{"compound": "AgHgZnInSeS3", "space_group": "P1", "method": "r²SCAN", "atomic volume [Å³ per atom]": 24.3}
{"compound": "Y3AsN4", "space_group": "I-43m", "method": "r²SCAN", "atomic volume [Å³ per atom]": 14.4}